Simulation summary

Crystal & Symmetry & Method & Remark & Result \\
\hline
Ir$_{3}$La$_{5}$MgO$_{16}$ & No. 2 & HSE06 & - & largest magnitude of the magnetisation integrated over one Ir-centred atomic sphere 0.84 μB; largest magnitude of the magnetisation integrated over one O-centred atomic sphere 0.25 μB \\
NiSi$_{2}$Y$_{2}$ & No. 12 & HSE06 & - & largest magnitude of the magnetisation integrated over one Y-centred atomic sphere 0.16 μB \\
F$_{7}$Rb$_{2}$Zn$_{2}$ & No. 65 & HSE06 & - & largest magnitude of the magnetisation integrated over one Zn-centred atomic sphere 0.16 μB; largest magnitude of the magnetisation integrated over one F-centred atomic sphere 0.13 μB \\
AcS$_{3}$Yb & No. 63 & HSE06 & - & largest magnitude of the magnetisation integrated over one Yb-centred atomic sphere 0.97 μB \\
Nd$_2$Co(SO$_4$)$_2$(TeO$_3$)$_2$ & P$\bar{1}$, No. 2 & HSE06 & 4f moments left out & largest magnitude of the magnetisation integrated over one Co-centred atomic sphere 2.63 μB \\
MnCl2·2H2O & C2/m & HSE06 & - & largest magnitude of the magnetisation integrated over one Mn-centred atomic sphere 4.22 μB \\
Be$_{2}$Br$_{6}$Mn & No. 72 & HSE06 & - & largest magnitude of the magnetisation integrated over one Mn-centred atomic sphere 4.45 μB \\
Bi3SnO7 & C2221 & HSE06 & - & largest magnitude of the magnetisation integrated over one O-centred atomic sphere 0.28 μB \\
PbCo2F8 & I-42m & HSE06 & - & largest magnitude of the magnetisation integrated over one Co-centred atomic sphere 3.16 μB; largest magnitude of the magnetisation integrated over one F-centred atomic sphere 0.14 μB \\
Ba$_{7}$Ca$_{2}$Cr$_{2}$Mn$_{3}$O$_{20}$ & No. 12 & HSE06 & - & largest magnitude of the magnetisation integrated over one Mn-centred atomic sphere 2.59 μB; largest magnitude of the magnetisation integrated over one Cr-centred atomic sphere 0.76 μB \\
Mn3Cr3O8 & C2/m & HSE06 & - & largest magnitude of the magnetisation integrated over one Mn-centred atomic sphere 3.99 μB; largest magnitude of the magnetisation integrated over one Cr-centred atomic sphere 2.50 μB \\
Ba$_{3}$O$_{9}$U$_{2}$V & No. 164 & HSE06 & - & largest magnitude of the magnetisation integrated over one V-centred atomic sphere 2.13 μB; largest magnitude of the magnetisation integrated over one U-centred atomic sphere 0.91 μB \\
InLa$_{2}$NiO$_{6}$ & No. 14 & HSE06 & - & largest magnitude of the magnetisation integrated over one Ni-centred atomic sphere 0.94 μB \\
MnAl2WO8 & Cmmm & HSE06 & - & largest magnitude of the magnetisation integrated over one Mn-centred atomic sphere 2.60 μB \\
A-site-ordered perovskite Cu$_{3}$GdMn$_{4}$O$_{12}$ & - & HSE06 & - & largest magnitude of the magnetisation integrated over one Gd-centred atomic sphere 6.93 μB; largest magnitude of the magnetisation integrated over one Mn-centred atomic sphere 2.91 μB; largest magnitude of the magnetisation integrated over one Cu-centred atomic sphere 0.72 μB \\
Ca$_{2}$IrO$_{6}$Sc & No. 12 & HSE06 & - & largest magnitude of the magnetisation integrated over one Ir-centred atomic sphere 0.92 μB; largest magnitude of the magnetisation integrated over one O-centred atomic sphere 0.15 μB \\
SrMg14FeO16 & Pmmm & HSE06 & - & largest magnitude of the magnetisation integrated over one Fe-centred atomic sphere 3.32 μB \\
Ca$_{2}$CoFeO$_{6}$ & No. 2 & HSE06 & - & largest magnitude of the magnetisation integrated over one Fe-centred atomic sphere 3.03 μB; largest magnitude of the magnetisation integrated over one Co-centred atomic sphere 2.85 μB; largest magnitude of the magnetisation integrated over one O-centred atomic sphere 0.14 μB \\
Li2PaMoO6 & P-1 & HSE06 & - & largest magnitude of the magnetisation integrated over one Mo-centred atomic sphere 0.50 μB \\
Cs$_{3}$H$_{8}$W & No. 121 & HSE06 & - & largest magnitude of the magnetisation integrated over one W-centred atomic sphere 0.29 μB \\
HfNbO4 & I41md, No. 109 & HSE06 & - & largest magnitude of the magnetisation integrated over one Nb-centred atomic sphere 0.47 μB \\
Cl$_{6}$MnTiTl & No. 9 & HSE06 & - & largest magnitude of the magnetisation integrated over one Mn-centred atomic sphere 4.49 μB; largest magnitude of the magnetisation integrated over one Ti-centred atomic sphere 0.84 μB \\
CeK$_{2}$O$_{4}$Pu & No. 10 & HSE06 & - & largest magnitude of the magnetisation integrated over one Pu-centred atomic sphere 4.43 μB; largest magnitude of the magnetisation integrated over one Ce-centred atomic sphere 0.94 μB \\
CaCo$_{2}$F$_{8}$Mg & No. 65 & HSE06 & - & largest magnitude of the magnetisation integrated over one Co-centred atomic sphere 2.65 μB \\